When ZnHgSe2 (space group Pmn21, no. 31) is calculated with r2SCAN+rVV10 and r2SCAN, the 44 component of the elastic stiffness tensor in Voigt notation is 16.0 GPa, the 55 component of the elastic stiffness tensor in Voigt notation is 15.4 GPa and the 66 component of the elastic stiffness tensor in Voigt notation is 17.8 GPa.
We ran r2SCAN meta-GGA on AgSrSeF (space group P4/nmm, no. 129) and found that its total (electronic + ionic) dielectric constant is 15.2.
When NiGeTeO6 (space group P-31c, no. 163) is calculated with r2SCAN+U, the E_f is -1.43 eV atom⁻¹.
When W2ZnCuO8 (space group P1, no. 1) is calculated with r2SCAN and HSE06, the maximum polar-mode LO frequency ω_LO is 937 1/cm.